Crystal & Case & Functional & Remark & ΔΦ (vacuum level shift, no band bending) [eV] \\
\hline
bare (001)-oriented monoclinic WO$_{3}$ surface & ordered monolayer of the phosphonic acid C7H9O3P (R-PO(OH)2 → RPO3H* + H*, R = benzyl, H* on a surface anion), 3.69 molecules per nm², 2 per cell & r²SCAN+rVV10 on rev-vdW-DF2 geometries & this kind of calculation missed its lab check; such changes were mostly too negative; protons moved, so the layer isn't quite the equation's product & -1.79 \\
bare ($\bar{1}$11)-oriented monoclinic HfO$_{2}$ surface & ordered monolayer of the phosphonic acid C6H2F5O3P (R-PO(OH)2 → RPO3H* + H*, R = pentafluorophenyl, H* on a surface anion), 3.44 molecules per nm², 3 per cell & r²SCAN+rVV10 on rev-vdW-DF2 geometries & this kind of calculation missed its lab check; such changes were mostly too negative & -0.01 \\